First-principles data

r²SCAN+rVV10//rev-vdW-DF2 predicts that atomic Cl adsorbed on Al/Sc-terminated Al3Sc(111) precovered with 13.8 Al per nm² (1.16 nm² cell) (remark: the same calculation in rev-vdW-DF2 missed its lab check on clean surfaces) has an adsorption energy (negative values indicate binding) of -3.68 eV and a change in adsorbate binding energy from the clean surface (positive = weakened, negative = strengthened) of 0.39 eV.
optB88-vdW//rev-vdW-DF2 predicts that the reaction Al(acac)* → Al* + acac* on Al-terminated RuAl(100) (acac: acetylacetonate) (remark: the same calculation in rev-vdW-DF2 missed its lab check) has an energy barrier for the surface reaction from the adsorbed initial state of 1.28 eV.
r²SCAN + harmonic transition-state theory predicts that H migration by the interstitial mechanism in RhAl [Pm-3m] (no tunneling) (remark: not checked against measurements) has a deuterium-to-hydrogen diffusivity ratio at 100 °C of 0.83, a deuterium-to-hydrogen diffusivity ratio at 400 °C of 0.74 and a deuterium-to-hydrogen diffusivity ratio at 800 °C of 0.72.
LDA on r²SCAN+rVV10 geometries predicts that a free-standing (110) film of 2 cation layers cut from tetragonal (P42/nmc) HfO2 (indexed on a 3.6 × 3.6 × 5.2 Å cell, in-plane lattice relaxed, with areas as cut, bare, held to its symmetry) (remark: not checked against measurements) has an energy of the parent bulk crystal relative to the bulk monoclinic (P21/c) phase of 114.6 meV per cation.
optB88-vdW//rev-vdW-DF2 predicts that the reaction PF2O* → PFO* + F* on Rh(211) (remark: the same calculation in rev-vdW-DF2 missed its lab check) has an energy barrier for the surface reaction from the adsorbed initial state of 0.87 eV.
DFT (r2SCAN) gives a substitutional silver impurity at the niobium site in Nb2N [P-31m] (rich limits set by the pure elements or spontaneous vacancies, ignoring other compounds) (remark: not checked against measurements) a solution energy of Ag under Nb-rich conditions, relative to bulk Ag of 3.29 eV and a solution energy of Ag under N-rich conditions, relative to bulk Ag of 1.71 eV.
DFT (r2SCAN) gives an O atom (bonded to 3 In and 1 Ga; 3.38 Å from the defect) at an O vacancy holding one H (charge +1; as H on metal; the missing O was bonded to 2 In and 1 Zn; nearest metals In at 1.7 Å, In at 2.4 Å, Ga at 3.1 Å, Zn at 3.3 Å and In at 3.6 Å) in amorphous InGaZnO4 of low density (4.75 g/cm³) (remark: such values missed their lab check; a learned potential made the glass) a C_Q (e²qQ/h) of ¹⁷O of 2.57 MHz and an asymmetry ηQ of the quadrupole coupling tensor of 0.33.
RPBE//rev-vdW-DF2 gives the reaction Ni(acac)2* → Ni(acac)* + acac* on Al/Ni-terminated NiAl(110) (acac: acetylacetonate) (remark: no saddle was found on the path) an energy of the highest point on the proposed path relative to the adsorbed reactant of 0.38 eV and an Ea,app along the proposed path (gas-phase reactant as reference) of 0.45 eV.
ωB97M-V//ωB97X-D3(BJ) predicts that the insertion reaction TiCl4 + SiCl2 → Ti(SiCl3)Cl3 in the gas phase (remark: this method missed its lab check on transition metals' reaction enthalpies) has a reaction enthalpy ΔHr (298 K) of -78.6 kJ mol⁻¹, a reaction Gibbs energy ΔrG at 100 °C and 1 bar of -16.3 kJ mol⁻¹, a reaction Gibbs energy ΔrG at 200 °C and 1 bar of 2.0 kJ mol⁻¹, a reaction Gibbs energy ΔrG at 300 °C and 1 bar of 20.4 kJ mol⁻¹ and a reaction Gibbs energy ΔrG at 400 °C and 1 bar of 39.0 kJ mol⁻¹.
transition-state theory on r²SCAN+rVV10 predicts that tetrakis(tert-butoxo)hafnium adsorbed on a full inhibitor layer of butanal (bound by butanal → C4H7O* + ½ H2; 4.0 per nm²) on clean W(110) (1.48 nm² cell, gas at 10 Pa) (remark: not checked against measurements; with estimated vibrations) has a base-10 logarithm of the equilibrium fractional coverage of the intact adsorbate at 250 °C, without reactions of -10.3.
LAK on r²SCAN geometries gives a Zn atom (bonded to 4 O; 3.90 Å from the defect) at an O vacancy holding one H (charge -1; as H on metal; the missing O was bonded to 2 In, 1 Ga and 1 Zn; nearest metals In at 2.1 Å, Zn at 2.1 Å, Ga at 2.1 Å, In at 2.2 Å and Zn at 3.3 Å) in amorphous In-Ga-Zn-O (In:Ga:Zn = 2:1:3) (remark: such values missed their lab check; a learned potential made the glass; metals trap two of the electrons, and in HSE06 such forms are almost never as stable as charge +1; includes a lasting rearrangement of the glass) a ⁶⁷Zn quadrupole coupling C_Q (eQV_zz/h) of 27.9 MHz.
rev-vdW-DF2 with HSE06 band edges predicts that a substitutional antimony impurity at the phosphorus site in zinc-blende GaP [F-43m] (with the pure elements as reservoirs) (remark: not checked against measurements) has a ΔHf (EF = E_VBM + Eg/2) of 1.23 eV and a defect charge state q (EF at midgap) of 0.00 e.
r²SCAN+rVV10 gives the reaction ZnEt2 → ZnEt* + Et* (ZnEt2 = diethylzinc) on bare Mo(110) (1.12 nm² cell) (remark: not checked against measurements) a reaction energy from the separated reactants to the adsorbed products of -2.75 eV.
rev-vdW-DF2 gives CH3NH* on Si-terminated NiSi2(111) a minimum adsorbate–surface N–Si distance of 1.72 Å, a length of the longest C-H bond within the adsorbed species of 1.11 Å, a C-N bond length of the adsorbed species of 1.46 Å and a N-H bond length of the adsorbed species of 1.02 Å.
ωB97M-V//ωB97X-D3(BJ) predicts that the gas-phase EI fragmentation pathway MnBr(CO) + e⁻ → [MnBr]⁺ + CO + 2e⁻ (remark: not checked against measurements) has a 0 K thermochemical limit for the reaction of 8.27 eV.
hybrid DFT (HSE06) gives interstitial carbon in beta-Si3N4 (in its lowest form at each charge) (remark: not checked against measurements) an E(−/2−) - E_VBM of 3.42 eV, a shift per unit pressure of the (-1/-2) defect level measured from the valence band edge, ET − EV of 19 meV/GPa and a pressure coefficient of the (-1/-2) transition level relative to the conduction band, as depth below the CBM of -6 meV/GPa.